First-principles data

HISS run on As on Si's site near the interface of SiO2 on Si0.75Ge0.25(001) strained to Si, 1.2 Å deep in the a-SiO2 layer measured from interface 1, bonded to 4 O (remark: one site in one model; includes a wider rearrangement of the stack; the defect moves or rebonds away from this site; the same calculation in HSE06 missed its lab check) finished: transition level above valence band of Si0.75Ge0.25 (0/-1) = 0.60 eV